Computed values

C4H4N6O4 (space group P21/c); r²SCAN+rVV10; shortest H–N distance: 1.01 Å; shortest O–N distance: 1.23 Å; shortest C–N distance: 1.31 Å